Simulation summary

Calculations on an isolated pair of neutral Re and Os atoms (lowest electronic state found, head-on collision, by centre-of-mass energy) with scalar-relativistic r2SCAN (remark: not checked against measurements; lacks spin-orbit coupling, which matters here) yield a distance of closest approach (at 1 eV) of 1.710 Å, a distance of closest approach (at 3 eV) of 1.667 Å, a distance of closest approach (at 10 eV) of 1.565 Å, a distance of closest approach (at 30 eV) of 1.414 Å and a distance of closest approach (at 100 eV) of 1.202 Å. Calculations on an isolated Hf⁰–Hg⁰ atom pair (lowest electronic state found, head-on collision, by centre-of-mass energy) with scalar-relativistic LDA (remark: not checked against measurements) yield a distance of closest approach (at 1000 eV) of 0.771 Å and a distance of closest approach (at 3000 eV) of 0.584 Å.